DFT (PBEsol) predicts that a (101̄0)-oriented film of Fe₃Al (triiron aluminide) (approximately 9 Å in thickness, {10-10}-oriented in the parent hexagonal frame, nickel in place of the outermost iron) has a magnetic moment of 1.41 μB/atom.
HSE06 hybrid DFT gives a neutral V vacancy in V2AlN in P63/mmc (32-atom cell, from the pure elements) (remark: doubtful: it includes the strain energy of another functional's geometry) a formation energy of 1.70 eV.
SevenNet-l3i5 (machine-learned potential) predicts that the Ga₃AlN₄(112̄0) surface in R3m (film thickness 6.3 Å) has a surface energy of 1.79 J/m2.
PBEsol+DMFT gives BaCu₃O₄ in Cmmm a largest lasting moment of a d shell in the paramagnet of 0.463 μB and a largest instantaneous moment of a d shell of 0.909 μB.
DFT-LDA gives Br substituting for S (site 1 of 5) in Sn3Pt2S10 in C2/m (1 in 30) (remark: doubtful: it includes the strain energy of another functional's geometry) a substitution energy of 0.13 eV.
r²SCAN+rVV10 predicts that the CoCu₂Al₄(112̄0) surface in R3̄m (film thickness 6.9 Å) has a magnetic moment of 0.19 μB/atom.
DFT (PBEsol) gives CuNbSe₃ in R3̄ a volume of 19.7 Å³/atom.
PBEsol+D3(BJ) gives the In₂BiO₅(110) surface in C2/c (film thickness 10.0 Å) (remark: doubtful: the cells may differ in a second way, such as a distortion that only some of them made, so their differences needn't come from the stated change) a calculated band gap of 1.15 eV.
HSE06 hybrid DFT predicts that AgRa₂ReS₄O₂ in I4/mmm has a calculated band gap of 0.00 eV.
HISS gives AgInSe2 in R-3m a calculated widest gap near the Fermi level of 0.688 eV and a calculated gap between filled and empty levels of 0.688 eV. Measurements on AgInSe2 (chalcopyrite, I-42d) find a band gap of 1.24 eV (direct).
HSE06 hybrid DFT predicts that the MnPt₂Zn₈(001) surface in Immm (film thickness 10.5 Å) (remark: not the ground state) has a density of states within about 0.2 eV of the Fermi level of 0.309 states/eV per atom and a largest spin moment on one atom of 4.176 μB.
r2SCAN meta-GGA gives a neutral vanadium vacancy (Vac_V) (next to 8 V) in V₃Al in Fm3̄m (V-rich case, periodic cell with 32 atoms) a formation energy of 1.72 eV.
r2SCAN meta-GGA gives Pb₂FeBiO₆ in C2/m (remark: not the ground state) a shortest distance between two atoms of 1.851 Å.
DFT (PBEsol) gives Al2MoO6 in P42/mnm an elastic constant C13 of 135.7 GPa, an elastic constant C33 of 486.9 GPa, an elastic constant C44 of 133.8 GPa, a Poisson's ratio (Hill average) of 0.263, a longitudinal speed of sound in a polycrystal of 9.111 km/s and a transverse speed of sound in a polycrystal of 5.164 km/s.
CAM-B3LYP gives HfZr₂TiS₄O₄ in C2 (remark: doubtful: it includes the strain energy of another functional's geometry) an energy of mixing from HfZr2TiO8 and HfZr2TiS8 in the C222 structure of 208.8 meV/atom.
OFR2 gives a Ru substitutional on Y (RuY) (17-fold site) in YSi₃ in I4/mmm (1/8 substitution) a density of states within about 0.4 eV of the Fermi level of 0.358 states/eV per atom.